compound; system; theory; remark; energy relative to the wurtzite phase [meV per formula unit]
layered hexagonal (held flat) ZnO with uncompensated vacancies on 4.17% of the O sites; stress-free, Zn48O46 cell; GGA-PBEsol; not checked against measurements; 128.9
vacancy-compensated Zn-substituted B1-GaN (dopant cation fraction 12.5%, 4.17% of N sites empty); stress-free, one quasi-random Ga42Zn6N46 cell; HSE06 on r2SCAN+rVV10 geometries; the same calculation in r2SCAN+rVV10 missed its lab check; 812.5
AlN, layered hexagonal, buckling suppressed by constraint, Sc dopant on 8.33% of cation sites; stress-free, one quasi-random Al44Sc4N48 cell; GGA-PBEsol; not checked against measurements; 138.6
zinc-blende-type ZnO alloyed with Be at a cation fraction of 16.7%; stress-free, one quasi-random Zn40Be8O48 cell; r²SCAN; not checked against measurements; 13.7
B3-type AlN with cation-site occupancies of 16.7% Mg and 16.7% Zr; stress-free, one quasi-random Al32Mg8Zr8N48 cell; r2SCAN+rVV10; not checked against measurements; 63.1
GaN, layered hexagonal, buckling suppressed by constraint, In dopant on 41.7% of cation sites; stress-free, one quasi-random Ga28In20N48 cell; r²SCAN; not checked against measurements; 404.1
zinc blende AlN with Dy on 4.17% of the cation sites; stress-free, one quasi-random Al46Dy2N48 cell; r2SCAN+rVV10; not checked against measurements; 54.8
AlN, layered hexagonal, buckling suppressed by constraint, B dopant on 20.8% of cation sites; stress-free, one quasi-random Al38B10N48 cell; GGA-PBEsol; not checked against measurements; 301.6
NaCl-type AlN with 4.17% Ca and 4.17% Ti substitution on the cation sublattice; stress-free, one quasi-random Al44Ca2Ti2N48 cell; GGA-PBEsol; the same calculation in r2SCAN+rVV10 missed its lab check; 194.7
AlN, layered hexagonal, buckling suppressed by constraint, Nd dopant on 16.7% of cation sites; stress-free, one quasi-random Al40Nd8N48 cell; r²SCAN; not checked against measurements; 308.2
ZnO, layered hexagonal, buckling suppressed by constraint, Be dopant on 33.3% of cation sites; stress-free, one quasi-random Zn32Be16O48 cell; GGA-PBEsol; not checked against measurements; 207.5
layered hexagonal (held flat) AlN with In on 16.7% of the cation sites, with the dopants confined to every second basal plane; stress-free, Al40In8N48 cell; DFT-LDA; not checked against measurements; 303.5
NaCl-type AlN with 4.17% Li and 4.17% V substitution on the cation sublattice; stress-free, one quasi-random Al44Li2V2N48 cell; GGA-PBEsol; the same calculation in r2SCAN+rVV10 missed its lab check; 156.9
NaCl-type AlN with 16.7% Zn and 16.7% Hf substitution on the cation sublattice; stress-free, one quasi-random Al32Zn8Hf8N48 cell; r²SCAN; the same calculation in r2SCAN+rVV10 missed its lab check; 293.8
zinc blende Ga0.75Sc0.25N with Y on 16.7% of the cation sites; stress-free, one quasi-random Ga28Sc12Y8N48 cell; r²SCAN; not checked against measurements; 79.3
zinc-blende phase of AlN in which magnesium substitutes for 2.08% of the cations and oxygen for 2.08% of the anions; stress-free, one quasi-random Al47MgN47O cell; DFT-LDA; not checked against measurements; 46.8
zinc blende Al0.67Sc0.33N with O on 12.5% of the anion sites and compensating vacancies on 4.17% of the cation sites; stress-free, one quasi-random Al30Sc16N42O6 cell; r²SCAN; not checked against measurements; 106.3
zinc-blende-type Ga0.75Sc0.25N alloyed with B at a cation fraction of 16.7%; stress-free, one quasi-random Ga28Sc12B8N48 cell; r²SCAN; not checked against measurements; 24.1
zinc-blende-type ZnO alloyed with Mg at a cation fraction of 25%; stress-free, one quasi-random Zn36Mg12O48 cell; r²SCAN; not checked against measurements; 25.3
held-flat layered hexagonal Al0.83Sc0.17N with 6.25% O substituting on the anion sublattice and 2.08% charge-compensating vacancies on the cation sublattice; stress-free, one quasi-random Al39Sc8N45O3 cell; DFT-LDA; not checked against measurements; 91.3
vacancy-compensated Be-substituted B1-Al0.75Sc0.25N (dopant cation fraction 12.5%, 4.17% of N sites empty); stress-free, one quasi-random Al30Sc12Be6N46 cell; DFT-LDA; the same calculation in r2SCAN+rVV10 missed its lab check; 35.8
rock salt Ga0.75Sc0.25N with Y on 2.08% of the cation sites; stress-free, one quasi-random Ga35Sc12YN48 cell; GGA-PBEsol; the same calculation in r2SCAN+rVV10 missed its lab check; 428.8
Zn-Hf co-doped h-BN-like AlN (12.5% Zn, 12.5% Hf of cation sites), constrained to be planar; stress-free, one quasi-random Al36Zn6Hf6N48 cell; HSE06 on r2SCAN+rVV10 geometries; not checked against measurements; 162.4
layered hexagonal (held flat) AlN with Sc on 25% of the cation sites, with the dopants filling whole columns along c; stress-free, Al36Sc12N48 cell; DFT-LDA; not checked against measurements; 91.0
yttrium-doped rocksalt Zn0.67Mg0.33O, dopant site fraction 4.17%, compensating cation-vacancy site fraction 2.08%; stress-free, one quasi-random Zn29Mg16Y2O48 cell; r2SCAN+rVV10; this method missed its lab check; -11.2
layered hexagonal (held flat) GaN with compensating vacancies on 2.08% of the cation sites and compensating vacancies on 2.08% of the N sites; stress-free, Ga47N47 cell; r2SCAN+rVV10; not checked against measurements; 417.7
layered hexagonal GaN, held flat, with Zr substituted on 6.25% of cation sites and 2.08% of cation sites left vacant for charge compensation; stress-free, one quasi-random Ga44Zr3N48 cell; GGA-PBEsol; not checked against measurements; 360.2
layered hexagonal (held flat) AlN with Ga on 33.3% of the cation sites; stress-free, one quasi-random Al32Ga16N48 cell; r²SCAN; not checked against measurements; 357.4
hexagonal Al0.75Sc0.25N (layered, basal planes fixed flat) with 18.8% Ca cation-site occupancy and a compensating N-site vacancy fraction of 6.25%; stress-free, one quasi-random Al27Sc12Ca9N45 cell; r2SCAN+rVV10; not checked against measurements; 26.2
halite-type Al0.67Sc0.33N with indium replacing 4.17% of the host cations; stress-free, one quasi-random Al30Sc16In2N48 cell; HSE06 on r2SCAN+rVV10 geometries; the same calculation in r2SCAN+rVV10 missed its lab check; 148.3
AlN, layered hexagonal, buckling suppressed by constraint, Dy dopant on 33.3% of cation sites; stress-free, one quasi-random Al32Dy16N48 cell; r²SCAN; not checked against measurements; 232.0
AlN, layered hexagonal, buckling suppressed by constraint, Er dopant on 50% of cation sites; stress-free, one quasi-random Al24Er24N48 cell; r2SCAN+rVV10; not checked against measurements; 138.4